DFT results

r²SCAN on HSE06 geometries gives a substitutional Ta dopant in diamond cubic silicon (space group #227) (charge 0, spin 1/2, about D2d symmetry, nucleus: Si with 4 Si at 2.35 to 2.36 Å, 7.71 Å from the atom with the most spin, mean of 8 alike) (remark: the isotropic part lacks core polarization) an isotropic HFCC of ²⁹Si of -2.18 MHz and a b(²⁹Si) (A∥ = a + 2b) of 0.10 MHz.
r²SCAN on HSE06 geometries predicts that a C interstitial in 3C-silicon carbide (space group #216) (3C polytype, charge 0, spin 1, about D2d symmetry, nucleus: Si with 4 C at 1.88 to 1.90 Å, 3.46 Å from the atom with the most spin, mean of 8 alike) (remark: the isotropic part lacks core polarization) has an isotropic HFCC of ²⁹Si of -1.74 MHz and a b(²⁹Si) (A∥ = a + 2b) of -0.33 MHz.
PBEsol on HSE06 geometries gives a defect pair of a Si-site vacancy and a Ge-site vacancy in zinc-blende Si0.5Ge0.5 (space group #216) (an ordered alloy, charge +1, spin 1/2, about Cs symmetry, nucleus: Si with 4 Ge at 2.39 to 2.42 Å, 3.94 Å from the atom with the most spin, mean of 2 alike) (remark: the isotropic part lacks core polarization) an isotropic HFCC of ²⁹Si of -14.9 MHz and a b(²⁹Si) (A∥ = a + 2b) of -2.20 MHz.
HSE predicts that interstitial F in α-quartz SiO2 (space group P3221) (charge 0, spin 1/2, about C1 symmetry, nucleus: Si with 4 O at 1.60 to 1.68 Å, 1.68 Å from the atom with the most spin) (remark: the isotropic part lacks core polarization) has an isotropic HFCC of ²⁹Si of 30.4 MHz and a b(²⁹Si) (A∥ = a + 2b) of -0.63 MHz.
HSE gives a Si interstitial in beta-silicon nitride (space group #176) (charge +3, spin 1/2, about Cs symmetry, nucleus: Si with 3 N at 1.74 to 1.93 Å and 1 Si at 2.46 Å, part of the defect and with the most spin) (remark: the isotropic part lacks core polarization) an isotropic HFCC of ²⁹Si of -1377 MHz and a b(²⁹Si) (A∥ = a + 2b) of -49.3 MHz.
DD-PBE0 on HSE06 geometries gives a Si-site vacancy in sinoite (disilicon dinitride oxide) (charge -3, spin 1/2, about C1 symmetry, nucleus: Si with 3 N at 1.63 to 1.77 Å and 1 O at 1.65 Å, 3.01 Å from the atom with the most spin) (remark: the isotropic part lacks core polarization) an isotropic HFCC of ²⁹Si of 8.72 MHz and a b(²⁹Si) (A∥ = a + 2b) of 0.42 MHz.